GGA-PBEsol gives Sr₂CaMoO₆ (Fm3̄m) (keeping the Ba₂CaMoO₆ lattice) an elastic stiffness constant C11 of 207.5 GPa, an elastic stiffness constant C12 of 43.19 GPa and an elastic stiffness constant C44 of -57.43 GPa.
PBE0 predicts that ordered AlAs₀.₂₅Sb₀.₇₅ (R3m) has a calculated minimum direct band gap of 1.784 eV.
r²SCAN gives Cs₄SnS₄ (P4̄3m) (remark: doubtful: it includes the strain energy of another functional's geometry) a ΔH_f of -1.2 eV atom⁻¹.
MS2 predicts that Mn6InSb (P-6m2) (no spin) has an average DOS within approximately ±0.2 eV of the Fermi level of 2.008 states/eV per atom.
r²SCAN predicts that Hf6ZrN7 (C2/m) (+1.6% biaxial strain in the (001) plane) has a unit-cell parameter a of 10.79 Å, a b-axis length of 3.241 Å, a cell length c of 9.518 Å, a ρ of 12.65 g/cm3, a nearest-neighbor distance averaged over all atoms of 2.246 Å and a shortest Hf nearest-neighbour distance of 2.220 Å.
GGA-PBE gives DyMn₃P₃ (Pnma) a ΔH_f of -0.7 eV atom⁻¹.
HSE gives ScPb2TaO6 (Pmm2) (+1% biaxial strain in the (001) plane, other dimensions held) a calculated E_gap of 3.5 eV.
PBE0 predicts that BiMn₂VO₇ (Cm) (+2% biaxial strain parallel to (001)) has a maximum site-projected spin moment of 3.817 Bohr magnetons.